Ni at the Σ11 (113)[1-10] symmetric tilt grain boundary in fcc Rh, substituting for Rh, 2.78 solute atoms per nm²; DFT-r2SCAN; smallest distance between an nickel atom and any rhodium atom: 2.49 Å; Q_Bader of solute Ni: 0.25 e; solute-induced expansion normal to the boundary (relative to the clean boundary): -0.05 Å